compound & case & functional & remark & result \\
\hline
B-doped wurtzite Ga₀.₇₅Sc₀.₂₅N with B on 12.5% of cation sites & σ = 0, monodomain, single SQS configuration, Ga₃₀Sc₁₂B₆N₄₈ & r²SCAN+rVV10 & not checked against measurements & piezoelectric constant e33 2.12 C/m²; piezoelectric constant e31 -0.48 C/m²; piezoelectric constant e15 -0.19 C/m²; piezoelectric constant e31,f of a clamped film -1.51 C/m² \\
polar o-phase Hf₀.₅Zr₀.₅O₂ (Pca2_1) doped with Y on 6.25% of cation sites, with 1.56% of the O sites vacant for charge compensation and a further 3.12% vacant uncompensated & stress-free, one Hf₁₅Zr₁₅Y₂O₆₁ SQS, monodomain, 1 = long axis, 3 = polarization direction with fluorite as the nonpolar reference & r²SCAN+rVV10 & not checked against measurements & piezoelectric constant e33 -1.70 C/m²; piezoelectric constant e31 -1.13 C/m²; piezoelectric constant e32 -1.51 C/m²; piezoelectric constant e15 -0.17 C/m²; piezoelectric constant e24 0.62 C/m² \\
HfO₂ (polar orthorhombic, Pca2_1) co-doped with Al on 6.25% and Ce on 3.12% of cation sites, with charge-compensating vacancies on 1.56% of the O sublattice & stress-free, one Hf₂₉Al₂CeO₆₃ SQS, monodomain, 1 = long axis, 3 = polarization direction with fluorite as the nonpolar reference & r²SCAN & not checked against measurements & piezoelectric constant e33 -1.41 C/m²; piezoelectric constant e31 -1.72 C/m²; piezoelectric constant e32 -1.39 C/m²; piezoelectric constant e15 -0.23 C/m²; piezoelectric constant e24 0.69 C/m² \\
wurtzite AlN with Sr on 25% of the cation sites and Zr on 25% of the cation sites & stress-free, one quasi-random Al24Sr12Zr12N48 cell, single domain & GGA-PBEsol & not checked against measurements & piezoelectric constant e33 2.02 C/m²; piezoelectric constant e31 -0.46 C/m²; piezoelectric constant e15 -0.38 C/m²; piezoelectric constant e31,f of a clamped film -1.95 C/m² \\
polar o-phase (Pca21) Hf₀.₅Zr₀.₅O₂ containing uncompensated O vacancies at a site concentration of 4.69% & stress-free, one Hf₁₆Zr₁₆O₆₁ SQS, monodomain, 1 = long axis, 3 = polarization direction with fluorite as the nonpolar reference & HSE & not checked against measurements & piezoelectric constant e33 -1.74 C/m²; piezoelectric constant e31 -1.59 C/m²; piezoelectric constant e32 -1.48 C/m²; piezoelectric constant e15 -0.25 C/m²; piezoelectric constant e24 0.59 C/m² \\
polar orthorhombic (Pca21) Hf₀.₅Zr₀.₅O₂ with Sc on 18.8% of the cation sites and compensating vacancies on 4.69% of the O sites & stress-free, one Hf₁₃Zr₁₃Sc₆O₆₁ SQS, monodomain, 1 = long axis, 3 = polarization direction with fluorite as the nonpolar reference & HSE & not checked against measurements; the polar phase is strongly distorted; a more distorted form of the stress-free polar phase is lower; functionals disagree widely & piezoelectric constant e33 0.91 C/m² \\
wurtzite AlN co-doped with Mg (25% of cation sites) and Hf (25% of cation sites) & σ = 0, monodomain, single SQS configuration, Al₂₄Mg₁₂Hf₁₂N₄₈ & DFT-LDA & not checked against measurements & piezoelectric constant e33 3.73 C/m²; piezoelectric constant e31 -0.81 C/m²; piezoelectric constant e15 -0.25 C/m²; piezoelectric constant e31,f of a clamped film -4.47 C/m² \\
polar o-Hf₀.₅Zr₀.₅O₂ with 3.12% of the cations replaced by Ge & stress-free, one Zr₁₆Hf₁₅GeO₆₄ SQS, monodomain, 1 = long axis, 3 = polarization direction with fluorite as the nonpolar reference & r²SCAN & not checked against measurements & piezoelectric constant e33 -1.47 C/m²; piezoelectric constant e31 -2.17 C/m²; piezoelectric constant e32 -1.70 C/m²; piezoelectric constant e15 -0.38 C/m²; piezoelectric constant e24 0.75 C/m² \\